Calculations on Ge substituting for Al (5-fold site) in LaAl3Si (I4mm) (1 in 15) with SevenNet-0 (machine-learned potential) yield a substitution energy of -0.03 eV.
With DFT-r2SCAN, we obtain for W substituting for Nb in KNbO3 (Amm2) (1 in 6) (remark: doubtful) a substitution energy of 2.26 eV.
Calculations on a Fe_Al center in tetracalcium trialuminate (I-43m, cubic) (1 in 12) with rMS-RPBEl (remark: doubtful: it includes the strain energy of another functional's geometry) yield a substitution energy of 4.63 eV.
Calculations on Ga substituting for Si (site 1 of 2) in PdSi3P4 (I-42m) (1 in 12) with DFT-PBEsol yield a substitution energy of -0.10 eV.